* Ti2Al2CN [Imm2], (010) surface, 6.2 Å film: DFT-PBE work function 3.83 eV
* Ti2C [R-3m], (11-20) surface, 4.6 Å film: DFT (LDA) work function 3.52 eV
* RuNiSi (10-10) surface [P-62m], 11.5 Å slab: DFT (r2SCAN) work function 4.94 eV
* PtCu3 (010) surface [C2/m], 5.4 Å slab: DFT-PBEsol work function 4.64 eV
* AuNiSn, slab model of the (001) surface, ≈12 Å thick, Sn → Pb substitution at the outermost Sn sites: AM05 work function 3.91 eV
* NiSi (001) surface [Pmmn], 9.4 Å slab: RPBE work function 4.53 eV; vs experiment: NiSi (Pnma): work function 4.84 eV
* VS2 [P-3m1], sheet, 2 layers: PBE+D3(BJ) work function 5.52 eV
* NbP (110) surface [I41md], 4.7 Å slab: DFT (r2SCAN) (remark: doubtful) work function 4.60 eV
* delta-TiH2 (111) surface [Fm-3m], 12.8 Å slab: DFT (r2SCAN) work function 4.09 eV
* LiSc [P4/nmm], (100) surface, 6.4 Å film: BLYP work function 1.96 eV
* RhPtO4 (010) surface [Cmmm], 6.5 Å slab: DFT-PBE work function 6.65 eV
* YAl2Si2 (11-20) surface [P-3m1], 4.2 Å slab: WC work function 3.95 eV